DFT-PBE gives intermetallic ZnPbAl in P4mm (remark: doubtful) a density of states N(E) averaged over approximately EF ± 0.2 eV of 0.449 states/eV per atom and an average Fermi velocity of 9.808 10⁵ m/s. DFT-PBEsol gives intermetallic EuPd2Sn2 in P4/nmm (-0.75% biaxial strain parallel to (100)) a cell volume per atom of 22 Å³ per atom. DFT (LDA) predicts that α-quartz SiO2 (+1% biaxial strain parallel to (11-20)) has a strain-induced change in total energy of 0.791 meV/atom and an average of the two in-plane principal stresses (tension taken as positive) of 1.123 GPa. DFT-PBEsol gives platinum nickel silicide (Pt3NiSi4) in P21/m a lattice parameter a of 5.450 Å, a lattice constant b of 3.536 Å, a unit-cell edge length c of 11.74 Å, a volumetric mass density of 11.11 g/cc, a mean NN distance of 2.365 Å and a β (conventional cell) of 90.21 °.